[r²SCAN+rVV10] wurtzite GaN co-doped with Zn (25% of cation sites) and Zr (25% of cation sites), zero stress, single Ga24Zn12Zr12N48 SQS, monodomain state (remark: not checked against measurements): e33 = 2.74 C/m², e31 = -0.57 C/m², e15 = -0.28 C/m², e31,f piezoelectric coefficient of a substrate-clamped film = -2.20 C/m²
[TASK on r²SCAN geometries] heavily selenium-doped β-Ga2O3 (C2/m) with dopants occupying 2.78% of the oxygen sites (1.6×10²¹ atoms/cm³), periodic array of neutral dopants, site beside 3 Ga (1 of them tetrahedral), at the undoped r2SCAN lattice, no spin-orbit coupling (remark: not checked against measurements): conduction band velocity normalized to the undoped band's at the level one electron per dopant would reach (corrected for the dopant array's band folding) = 1.01, spectral weight of the unfolded conduction band at the level corresponding to one electron per dopant = 94 %, selenium admixture in the conduction band at the level reached if each dopant gave one electron = 1.8 %, replaced-atom character of the undoped conduction band at the energy corresponding to a filling of one electron per dopant = 1.4 %
[r²SCAN+rVV10] Hf(NEtMe)4 adsorbed on bare Ir(111), molecular adsorption, coverage 0.63 nm⁻² (remark: this method missed its lab check): binding energy to the surface (negative if bound) = -3.76 eV
[r²SCAN+rVV10] MoO2Cl2 adsorbed on the clean AlN(10-10) surface, molecular adsorption, coverage 1.08 nm⁻² (remark: partly dissociated, with a bond stretched by over 18%; at best metastable, as a reacted form is lower in r2SCAN+rVV10): E_def(surface) = 1.36 eV, adsorbate distortion energy = 3.07 eV, E_int between the deformed adsorbate and surface = -8.98 eV, dispersion component of the adsorption energy from the nonlocal correlation functional = -0.44 eV, change in zero-point energy upon adsorption = 0.04 eV, highest harmonic vibrational frequency of the adsorbate = 1026 1/cm
[RPBE//rev-vdW-DF2] adsorbed CH2 on Rh(111) with preadsorbed CH3 at 7.9 per nm², slab cell with a surface area of 1.01 nm² (remark: the same calculation in rev-vdW-DF2 missed its lab check on clean surfaces; the layer rearranges into a higher form than its reference, and a lower one may exist; the search may have missed a lower arrangement of the layer): E_form using CH4 gas and H2 gas as references = 2.22 eV, shift in adsorption energy vs. the clean surface (positive if weaker) = 1.03 eV
[HSE06] anatase TiO2, N-for-O substitution, charge +2, spin 1/2, about Cs symmetry, nucleus: N with 1 O at 1.37 Å and 3 Ti at 1.97 to 2.69 Å, part of the defect and with the most spin (remark: this charge is never the stable one): ¹⁴N HFC principal value A_ii (lowest in magnitude) = -6.38 MHz, ¹⁴N A-tensor eigenvalue of intermediate magnitude = -10.7 MHz, A(¹⁴N) principal value (largest in magnitude) = 105 MHz, core-polarization contribution to the ¹⁴N isotropic hyperfine coupling constant = -38.6 MHz
[r²SCAN+rVV10] bare Cu(111) surface, bis(cyclopentadienyl)ruthenium adsorbed on a full inhibitor layer of butanethiol (bound by BuSH → C4H9S* + ½ H2; 6.1 per nm²), less one molecule per cell,, in-plane cell area 1.48 nm²: shortest H–S distance between the molecule and an inhibitor (H in the molecule, S in the inhibitor) = 2.55 Å, Ru height of the precursor above the pristine layer's top heavy atom = -2.2 Å, Bader charge of the adsorbate = -0.04 e
[detailed balance with unit sticking on r²SCAN+rVV10//rev-vdW-DF2] TiCl4 adsorbed on Si-terminated C54-TiSi2(111) (remark: the same calculation in rev-vdW-DF2 missed its lab check on binding energies): log10(k_des/s⁻¹) at 200 °C = 8.9, log10(k_des/s⁻¹) at 300 °C = 10.1, log10(k_des/s⁻¹) at 400 °C = 11.0